Computed values

sapphire (Al<sub>2</sub>O<sub>3</sub>), Sb on the Al site (Sb<sub>Al</sub>), charge -3, spin 1/2, about C1 symmetry, nucleus: O with 4 Al at 1.82 to 2.00 Å, 3.0 Å from the atom with the most spin by PBEsol on HSE06 geometries (remark: this charge is never the stable one) -> isotropic hyperfine parameter a for ¹⁷O -104 MHz, uniaxial hyperfine constant b of the oxygen-17 nucleus (A∥ = a + 2b) -6.86 MHz, oxygen-17 quadrupole coupling constant (QCC) 2.09 MHz, local spin population from Voronoi analysis 0.081 electrons